Simulation summary

Compound  Space group  System  Theory  Remark  Substitution energy [eV]
In2Ga3PAs4  Cm  Sn substituting for Ga (site 2 of 3), 1 in 9  LDA  doubtful: it includes the strain energy of another functional's geometry  0.95
Co3NiSi8  Pmmm  Ge substituting for Si (next to 4 Co), 1 in 16  PET-OMat-S (machine-learned potential)  -  0.65
InSe  Pnnm  Cd substituting for In, 1 in 16  MACE-MPA-0 (machine-learned potential)  doubtful: it relaxed to a cell whose proportions differ from the given one's by over 8%  0.34
niobium monocarbide  I4/mmm, No. 139  Nb-site Ti, +0.75% biaxial strain in the (001) plane, 1/16 doping  GGA-PBE  -  -0.57
cubic SrTiO3  Pm-3m  Sn substituting for Ti, 1 in 8  RPBE  doubtful: it includes the strain energy of another functional's geometry  4.94
HfPtSe4  P-3m1  Sn substituting for Pt, 1 in 4  PBE+D3(BJ)  -  -0.14
nickel(II) orthosilicate  Fd-3m, No. 227  Ni-site Al, substituted fraction x = 1/8  vdW-DF-C09  doubtful: it includes the strain energy of another functional's geometry  -4.59
cesium tetrabromopalladate(II)  P4/mmm, No. 123  Br-site Te, substituted fraction x = 1/16  GGA-PBEsol  -  2.24
chalcopyrite AgInS2  I-42d  Mg substituting for Ag, 1 in 8  MACE-MPA-0 (machine-learned potential)  -  -2.00
ordered Ge0.8Si0.2  C2/m, No. 12  Ge-site Bi (site 2 of 4), substituted fraction x = 1/24  PET-OMat-S (machine-learned potential)  -  1.08
diplatinum silicide  Fmmm, No. 69  Pt-site Fe, +1.2% biaxial strain in the (110) plane, 1/16 doping  GGA-PBEsol  -  1.25
MgZnO2  Pmc21  Ag substituting for Mg, 1 in 8  r²SCAN+D3(BJ)-ATM  -  6.81
ordered Ge0.1Si0.9  R3m, No. 160  Si-site Ga (site 5 of 9), substituted fraction x = 1/36  MACE-MPA-0 (machine-learned potential)  -  0.33
NbWS2Te2  P-6m2, No. 187  W-site Re, substituted fraction x = 1/4  rev-vdW-DF2  -  1.59
CuAl3  C2/m  Sn substituting for Al (next to 9 Al and 3 Cu), 1 in 27  GGA-PBE  doubtful: it includes the strain energy of another functional's geometry  1.14
Ta2Ga3  P4/m, No. 83  Ga-site In (next to 4 Ga and 8 Ta), substituted fraction x = 1/18  GGA-PBE  -  0.73
Zn2Sn3O8  P6_3mc, No. 186  Zn-site Bi (6-fold site), substituted fraction x = 1/4  GGA-PBE  doubtful  1.28
MgHfSi2O7  C2, No. 5  Si-site Ga, substituted fraction x = 1/6  GGA-PBEsol  doubtful: it includes the strain energy of another functional's geometry  5.24
Hf3InN4  Pm-3m, No. 221  In-site Mn, substituted fraction x = 1/4  GGA-PBEsol  -  -2.67
PtHgSn  F-43m, No. 216  Pt-site Ga, substituted fraction x = 1/8  SevenNet-0 (machine-learned potential)  -  0.64
aluminium sulfide  Cc, No. 9  S-site I (site 3 of 3), substituted fraction x = 1/18  PBE+D3  doubtful: it includes the strain energy of another functional's geometry  2.40
ordered AlAs0.875Sb0.125  C2, No. 5  Al-site Ga (site 2 of 4), substituted fraction x = 1/16  r²SCAN  -  0.30
tantala  Cmmm, No. 65  O-site As (site 3 of 3), substituted fraction x = 1/20  MACE-MPA-0 (machine-learned potential)  -  6.88
Sb4Se3Te3  P-1  Pb substituting for Sb (site 2 of 2), 1 in 12  rev-vdW-DF2  doubtful  -0.31